First-principles data

Formula	Case	Method	Remark	Infrared intensity I⊥ (per cell, field perpendicular to the surface plane) [km/mol]
bare α-quartz SiO2(0001), closed by siloxane bridges	band of the antisymmetric C-H stretch of CH3 bonded to C (mixed with the C-H stretch of CH2 bonded to C and N; the lower in wavenumber of 2 such; 8 modes per cell) at the reacting site after the step Hf(NEtMe)4 → Hf(NEtMe)3* + NEtMe*, 1.4 nm² cell	r2SCAN+rVV10	not checked against measurements; the product may have lower forms	27
otherwise hydrogen-terminated Si(110) surface	band of the rock of AsH2 bonded to Si (mixed with the bend of SiH bonded to three Si; one mode per cell) at the reacting site after the step AsH3(g) → AsH2* + H* (at two bonded surface atoms (bare Si and bare Si)), 1.3 nm² supercell	rev-vdW-DF2	not checked against measurements; the product may have lower forms	0.3